{"compound": "CaPbHfTiO6", "space_group": "Pm", "system": "at 3 GPa", "method": "WC", "remark": "doubtful: the cells may differ in a second way, such as a distortion that only some of them made, so their differences needn't come from the stated change", "CBM effective mass [m_0]": 1.36}
{"compound": "lead zirconium oxide", "space_group": "Pm3̄m", "system": "constrained to the PbTiO₃ lattice", "method": "r²SCAN", "CBM effective mass [m_0]": 0.26}
{"compound": "ordered Sc₀.₅In₀.₅N", "space_group": "P4/mmm", "system": "+0.5% axial strain in the [110] direction", "method": "GGA-PBEsol", "CBM effective mass [m_0]": 0.11}
{"compound": "ordered Mg₀.₂₅Zn₀.₇₅S", "space_group": "Cm", "method": "PBE+D3(BJ)", "CBM effective mass [m_0]": 0.19}
{"compound": "cubic perovskite sodium niobium oxide", "method": "WC", "remark": "doubtful", "CBM effective mass [m_0]": 0.38}
{"compound": "LaAlTa₂O₈", "space_group": "C2", "system": "(100) plane strained biaxially by +1%", "method": "GGA-PBE", "CBM effective mass [m_0]": 1.03}
{"compound": "Sr3O2Se", "space_group": "P-3m1", "method": "GGA-PBEsol", "CBM effective mass [m_0]": 0.44}
{"compound": "LuSc₂F₉", "space_group": "Cmmm", "method": "GGA-PBE", "remark": "doubtful", "CBM effective mass [m_0]": 2.59}
{"compound": "HfSn₂SiO₈", "space_group": "C2/m", "method": "GGA-PBE", "CBM effective mass [m_0]": 0.29}
{"compound": "PbAl₂S₄", "space_group": "Cccm", "system": "(001) plane strained biaxially by +2%", "method": "GGA-PBE", "CBM effective mass [m_0]": 0.57}
{"compound": "Cd₆S₅Se", "space_group": "P3m1", "method": "GGA-PBE", "CBM effective mass [m_0]": 0.11}
{"compound": "cubic perovskite lead metastannate", "system": "9 GPa", "method": "BLYP", "CBM effective mass [m_0]": 0.24}